{"compound": "amorphous oxide of In and Zn in the atomic ratio 1:2", "system": "48 Zn atoms, pristine, quenched model 4", "method": "r²SCAN", "remark": "such values missed their lab check; a learned potential made the glass", "mean absolute ⁶⁷Zn quadrupolar coupling constant C_Q over all sites [MHz]": 20.4, "average absolute nuclear quadrupole coupling constant (C_Q) of ⁶⁷Zn for the 38 sites with 4-fold oxygen coordination [MHz]": 19.2, "average absolute nuclear quadrupole coupling constant (C_Q) of ⁶⁷Zn for the 8 sites with 5-fold oxygen coordination [MHz]": 18.9}